Simulation summary

At the r2SCAN meta-GGA level, CdSe (cadmium selenide) [P63mc] (wurtzite structure, in shear on (0001) along [1-100], other stresses relaxed) shows a d_min(Cd–Se) at peak stress (neighbor pairs of the unstrained lattice) of 2.63 Å and a longest Cd-Se distance at maximum stress among pairs that are neighbours in the undeformed lattice of 2.76 Å.